Calculations on L12 TiPt3 (Pm-3m) with r2SCAN yield a ⟨γ⟩_Wulff of 1.92 J m⁻², an equilibrium morphology flatness of 1, an elongation of the Wulff shape of 1, a particle sphericity from the Wulff construction of 0.90 and an E_f of a 5 nm nanoparticle of -0.676 eV/atom. With PBEsol, we obtain for KTlLa4O4Te3 (Cmmm) a ⟨γ⟩_Wulff of 0.22 J m⁻², a fractional area of the dominant set of symmetry-equivalent faces on the Wulff polyhedron of 72 %, an equilibrium morphology flatness of 6.93, an elongation of the Wulff shape of 1.05 and an E_f of a 5 nm nanoparticle of -2.384 eV/atom. With r2SCAN, we obtain for Zr3Nb3CN5 (P4mm) a ⟨γ⟩_Wulff of 1.33 J m⁻², a fractional area of the dominant set of symmetry-equivalent faces on the Wulff polyhedron of 65 %, an equilibrium morphology flatness of 1.1, an elongation of the Wulff shape of 1, a particle sphericity from the Wulff construction of 0.81 and an E_f of a 5 nm nanoparticle of -1.288 eV/atom. Calculations on SnSe2 (I-42d) with r2SCAN+rVV10 (remark: with most of the surface rearranged) yield a ⟨γ⟩_Wulff of 0.46 J m⁻², a fractional area of the dominant set of symmetry-equivalent faces on the Wulff polyhedron of 68 %, an equilibrium morphology flatness of 1, an elongation of the Wulff shape of 1.09, a particle sphericity from the Wulff construction of 0.92 and an E_f of a 5 nm nanoparticle of -0.261 eV/atom. With r2SCAN+rVV10, we obtain for Cs5LiY6Se12 (P321) a ⟨γ⟩_Wulff of 0.37 J m⁻², a fractional area of the dominant set of symmetry-equivalent faces on the Wulff polyhedron of 54 %, an equilibrium morphology flatness of 2.12, an elongation of the Wulff shape of 1 and an E_f of a 5 nm nanoparticle of -1.899 eV/atom. With r2SCAN+rVV10, we obtain for CsGe2Ta8Te8 (P422) a ⟨γ⟩_Wulff of 0.24 J m⁻², a fractional area of the dominant set of symmetry-equivalent faces on the Wulff polyhedron of 62 %, an equilibrium morphology flatness of 1, an elongation of the Wulff shape of 6.55, a particle sphericity from the Wulff construction of 0.66 and an E_f of a 5 nm nanoparticle of -0.432 eV/atom. Calculations on Mg19Sb13 (P2/m) with r2SCAN+rVV10 yield a ⟨γ⟩_Wulff of 0.28 J m⁻², a fractional area of the dominant set of symmetry-equivalent faces on the Wulff polyhedron of 56 %, a particle sphericity from the Wulff construction of 0.76 and an E_f of a 5 nm nanoparticle of -0.283 eV/atom. With r2SCAN, we obtain for zircon-type bismuth vanadate a ⟨γ⟩_Wulff of 0.42 J m⁻², a fractional area of the dominant set of symmetry-equivalent faces on the Wulff polyhedron of 46 %, an equilibrium morphology flatness of 1, an elongation of the Wulff shape of 1.19, a particle sphericity from the Wulff construction of 0.89 and an E_f of a 5 nm nanoparticle of -2.065 eV/atom. Calculations on KSc2Hf2N5 (R-3m) with r2SCAN yield a ⟨γ⟩_Wulff of 1.12 J m⁻², a fractional area of the dominant set of symmetry-equivalent faces on the Wulff polyhedron of 70 %, an equilibrium morphology flatness of 1.67, an elongation of the Wulff shape of 1, a particle sphericity from the Wulff construction of 0.81 and an E_f of a 5 nm nanoparticle of -1.708 eV/atom. Calculations on Y6RuTe2 (P-62m) with r2SCAN+rVV10 yield a ⟨γ⟩_Wulff of 0.93 J m⁻², a fractional area of the dominant set of symmetry-equivalent faces on the Wulff polyhedron of 63 %, an equilibrium morphology flatness of 1, an elongation of the Wulff shape of 1.5, a particle sphericity from the Wulff construction of 0.91 and an E_f of a 5 nm nanoparticle of -0.630 eV/atom. Calculations on Cs2SnTeS4 (I4/mcm) with r2SCAN+rVV10 yield a ⟨γ⟩_Wulff of 0.34 J m⁻², a fractional area of the dominant set of symmetry-equivalent faces on the Wulff polyhedron of 30 %, an equilibrium morphology flatness of 1, an elongation of the Wulff shape of 1.64, a particle sphericity from the Wulff construction of 0.92 and an E_f of a 5 nm nanoparticle of -0.769 eV/atom. With r2SCAN+rVV10, we obtain for HfSnSeS2 (Pnma) a ⟨γ⟩_Wulff of 0.33 J m⁻², a fractional area of the dominant set of symmetry-equivalent faces on the Wulff polyhedron of 42 %, an equilibrium morphology flatness of 1.22, an elongation of the Wulff shape of 2.5, a particle sphericity from the Wulff construction of 0.80 and an E_f of a 5 nm nanoparticle of -1.189 eV/atom. With r2SCAN, we obtain for NbNi4Bi (P4/nmm) a ⟨γ⟩_Wulff of 0.33 J m⁻², a fractional area of the dominant set of symmetry-equivalent faces on the Wulff polyhedron of 87 %, an equilibrium morphology flatness of 12.11, an elongation of the Wulff shape of 1 and a particle sphericity from the Wulff construction of 0.40. With r2SCAN, we obtain for KSr2HfTi2ON5 (P4/nmm) a ⟨γ⟩_Wulff of 0.58 J m⁻², a fractional area of the dominant set of symmetry-equivalent faces on the Wulff polyhedron of 69 %, an equilibrium morphology flatness of 4.11, an elongation of the Wulff shape of 1, a particle sphericity from the Wulff construction of 0.65 and an E_f of a 5 nm nanoparticle of -1.699 eV/atom. With r2SCAN, we obtain for Sc2HfGeSe6 (R-3) a ⟨γ⟩_Wulff of 0.18 J m⁻², a fractional area of the dominant set of symmetry-equivalent faces on the Wulff polyhedron of 70 %, an equilibrium morphology flatness of 5.43, an elongation of the Wulff shape of 1 and an E_f of a 5 nm nanoparticle of -1.382 eV/atom. Calculations on RbYHf2O6 (P2_1/c) with r2SCAN+rVV10 yield a ⟨γ⟩_Wulff of 0.61 J m⁻², a fractional area of the dominant set of symmetry-equivalent faces on the Wulff polyhedron of 71 %, an equilibrium morphology flatness of 4.36, an elongation of the Wulff shape of 1.07, a particle sphericity from the Wulff construction of 0.63 and an E_f of a 5 nm nanoparticle of -3.454 eV/atom. Calculations on SnAs2 (Pnnm) with r2SCAN (remark: with most of the surface rearranged) yield a ⟨γ⟩_Wulff of 0.30 J m⁻², a fractional area of the dominant set of symmetry-equivalent faces on the Wulff polyhedron of 27 %, an equilibrium morphology flatness of 1.1, an elongation of the Wulff shape of 1.1, a particle sphericity from the Wulff construction of 0.93 and an E_f of a 5 nm nanoparticle of 0.068 eV/atom. With r2SCAN, we obtain for La3Ni4Br (R-3m) a ⟨γ⟩_Wulff of 0.67 J m⁻², a fractional area of the dominant set of symmetry-equivalent faces on the Wulff polyhedron of 46 %, an equilibrium morphology flatness of 2.24, an elongation of the Wulff shape of 1, a particle sphericity from the Wulff construction of 0.83 and an E_f of a 5 nm nanoparticle of -0.520 eV/atom. Calculations on Ti4Pt4Ge3Sb (P-43m) with r2SCAN yield a ⟨γ⟩_Wulff of 1.47 J m⁻², a fractional area of the dominant set of symmetry-equivalent faces on the Wulff polyhedron of 48 %, an equilibrium morphology flatness of 1, an elongation of the Wulff shape of 1, a particle sphericity from the Wulff construction of 0.94 and an E_f of a 5 nm nanoparticle of -0.677 eV/atom. Calculations on Hg2Ti4N3 (P-3m1) with r2SCAN yield a ⟨γ⟩_Wulff of 0.97 J m⁻², a fractional area of the dominant set of symmetry-equivalent faces on the Wulff polyhedron of 65 %, an equilibrium morphology flatness of 1.62, an elongation of the Wulff shape of 1, a particle sphericity from the Wulff construction of 0.82 and an E_f of a 5 nm nanoparticle of -1.228 eV/atom. With r2SCAN+rVV10, we obtain for Li4Al4AsSe6Br (F-43m) a ⟨γ⟩_Wulff of 0.57 J m⁻², a fractional area of the dominant set of symmetry-equivalent faces on the Wulff polyhedron of 100 %, an equilibrium morphology flatness of 1, an elongation of the Wulff shape of 1, a particle sphericity from the Wulff construction of 0.90 and an E_f of a 5 nm nanoparticle of -1.110 eV/atom. With r2SCAN, we obtain for Ba4Hf2Nb4O13 (I4/mmm) a ⟨γ⟩_Wulff of 0.90 J m⁻², a fractional area of the dominant set of symmetry-equivalent faces on the Wulff polyhedron of 52 %, an equilibrium morphology flatness of 2.15, an elongation of the Wulff shape of 1 and an E_f of a 5 nm nanoparticle of -2.982 eV/atom. With r2SCAN+rVV10, we obtain for ScAsS (P4/nmm) a ⟨γ⟩_Wulff of 0.81 J m⁻², a fractional area of the dominant set of symmetry-equivalent faces on the Wulff polyhedron of 40 %, an equilibrium morphology flatness of 1, an elongation of the Wulff shape of 1.05, a particle sphericity from the Wulff construction of 0.94 and an E_f of a 5 nm nanoparticle of -1.442 eV/atom. With r2SCAN+rVV10, we obtain for Cs3SiF7 (P4/mbm) (face: (0 0 1)) a ⟨γ⟩_Wulff of 0.34 J m⁻², a fractional area of the dominant set of symmetry-equivalent faces on the Wulff polyhedron of 40 %, an equilibrium morphology flatness of 1, an elongation of the Wulff shape of 1.55, a particle sphericity from the Wulff construction of 0.91 and an E_f of a 5 nm nanoparticle of -3.338 eV/atom.